Simulation summary

Crystal	System	Functional	Remark	Result
reaction Hf(NH2)Cp2* + H* → Hf(NH2)(Cp)* + CpH* on Hf/N-terminated HfN(100)	-	rev-vdW-DF2	this method puts whole depositions too far uphill	reaction energy E_rxn, non-interacting separate adsorbates 0.16 eV
elementary step HI* → H* + I* on the (111) surface of NiSi terminated by both Ni and Si, pre-covered with 6.0 I per nm²	slab area 1.16 × 10⁻¹⁴ cm² per cell	rev-vdW-DF2	not checked against measurements; an adsorbed state may be short-lived; the surface itself rearranges; the layer rearranges into a higher form than its reference, and a lower one may exist	reaction energy E_rxn, non-interacting separate adsorbates -0.38 eV
the reaction Rh(hfac)(CO)* → Rh(CO)* + hfac* on Rh(100)	hfac: hexafluoroacetylacetonate	rev-vdW-DF2	this method puts whole depositions too far uphill	reaction energy E_rxn, non-interacting separate adsorbates 0.32 eV
bare amorphous HfO2	etch step *HfBr + HBr(g) → *HfBr-Br + H (on 1 O) (HBr splitting its H-Br bond; once the site has reacted with 1 HBr), 1.19 nm² cell	ωB97M-V//r²SCAN+rVV10	not checked against measurements; one patch of a glass that a learned potential made; the product is barely a minimum	reaction energy with the separated reactants as the zero of energy 0.15 eV
RuCl* → Ru* + Cl* on the Al,Ru-terminated (110) face of RuAl	-	rev-vdW-DF2	this method puts whole depositions too far uphill	reaction energy E_rxn, non-interacting separate adsorbates 0.26 eV
dissociation of adsorbed HCOOH to adsorbed HCOO and H on Ir(111) with 1.9 preadsorbed acetylacetonate ligands per nm²	1.61 nm² cell, acac: acetylacetonate	rev-vdW-DF2	not checked against measurements	reaction energy E_rxn, non-interacting separate adsorbates -0.68 eV
bare anatase TiO2(001)	etch step *TiBr3 + HBr(g) → *TiBr3-Br + H (on 1 O), where Br is shared with Ti (HBr splitting its H-Br bond; once the site has reacted with 3 HBr), 1.28 nm² cell	ωB97M-V//r²SCAN+rVV10	not checked against measurements; other bonds change too; the product isn't quite the equation's; the surface is metastable, as it has a lower form	reaction energy with the separated reactants as the zero of energy -0.83 eV
hydroxylated α-cristobalite SiO2(101) with 4.9 single silanols per nm²	reaction O-Ti(C5H5)(NMe2)2* + O3 → O-Ti(NMe2)2(C5H5O3)* (oxidant's insertion; following O-H* + TiCp(NMe2)3 → O-Ti(C5H5)(NMe2)2* + HNMe2; the grafted Ti is bonded to one O of the surface), slab model with a 1.63 nm² lateral cell	HSE06-D3(BJ)//r²SCAN+rVV10	not checked against measurements	reaction energy with the separated reactants as the zero of energy, to the product -1.00 eV; ΔE_rxn from the separated reactants to the product, at the most favourable site found -1.28 eV
Si3H8* → SiH3SiH2SiH2* + H* on Br-precovered, Si-terminated tetragonal MoSi2(112) (6.5 Br/nm²)	slab area 1.24 × 10⁻¹⁴ cm² per cell	rev-vdW-DF2	not checked against measurements; the surface itself rearranges; the layer rearranges into a higher form than its reference, and a lower one may exist; the layer has a lower arrangement that the search missed	reaction energy E_rxn, non-interacting separate adsorbates -0.03 eV
cleavage of CHC* into CH* and a carbon adatom on the Si/Ti-terminated (131) facet of C54-phase TiSi2 (axis convention a < b < c)	-	rev-vdW-DF2	not checked against measurements; the surface itself rearranges	reaction energy E_rxn, non-interacting separate adsorbates 0.12 eV
reaction Al(C2H5)(acac)* → Al(C2H5)* + acac* on Al/Cu-terminated θ-CuAl2(101)	acac: acetylacetonate	r²SCAN+rVV10//rev-vdW-DF2	this method puts whole depositions too far uphill	reaction energy E_rxn, non-interacting separate adsorbates 0.65 eV
surface reaction AlI(a) → Al(a) + I(a) over Al/Rh-terminated RhAl(110) precovered by O at 8.9 per nm²	slab area 1.01 × 10⁻¹⁴ cm² per cell	rev-vdW-DF2	this method puts whole depositions too far uphill; the surface itself rearranges; may include a further rebuilding of the surface	reaction energy E_rxn, non-interacting separate adsorbates -0.01 eV